When gaseous CoOI (name: iodooxocobalt) is calculated with ωB97X-D3(BJ), the Co–O distance is 1.617 Å, the Co–I distance is 2.443 Å and the I-Co-O bond angle is 180 degrees. When the Co_Al-O_i pair in Al (Fm-3m, No. 225) (108-atom host supercell) is calculated with r²SCAN, the Co–O distance in the lowest-energy configuration found is 3.37 Å.